First-principles data

crystal  system  functional  remark  result
a bilayer of GaSe-type Ga2SSe (Se-Ga-Ga-S from the bottom) on GaS with its upper layer shifted 5/6 of the cell's long diagonal from AbbA AccA stacking  sites lettered from the bottom, anions in capitals, strained to a common lattice, AbbA BaaB is at 1/3  r²SCAN+rVV10  not checked against measurements  total energy relative to AbbA BaaB stacking 39.43 meV per unit cell; d_int (distance between the layers' facing atomic planes) 3.616 Å; electrostatic potential of the top vacuum region relative to the bottom one -224.6 mV
bilayer of GaSe-type Ga2SSe (S-Ga-Ga-Se from the bottom) on GaSe-type Ga2SSe (Se-Ga-Ga-S from the bottom) in AbbA AccA stacking  stacking written from the bottom layer up, anion sites capitalized  r²SCAN+rVV10  not checked against measurements  total energy relative to AbbA BaaB stacking 69.61 meV per unit cell; d_int (distance between the layers' facing atomic planes) 3.836 Å